DFT results

DFT-r2SCAN predicts that O at the symmetric [1-210] tilt grain boundary with (10-11) boundary plane in hcp Ti (preferred interstitial site, areal solute density 1/0.78 nm⁻²) (remark: this method missed its lab check) has a segregation energy with respect to the interstitial solute in bulk Ti (negative if bound) of -0.05 eV.